Calculated properties

LAK on r2SCAN geometries gives a Ga atom (bonded to 5 O; 3.39 Å from the defect) at interstitial H (charge -1; as H on metal; nearest metals Ga at 1.7 Å, In at 2.0 Å, In at 2.4 Å, In at 3.2 Å and Ga at 3.4 Å) in low-density non-crystalline InGaZnO4 (mass density 4.75 g/cm³) (remark: such values missed their lab check; a learned potential made the glass; usually not the lowest form at this charge) a quadrupole coupling C_Q of ⁷¹Ga of 13.3 MHz.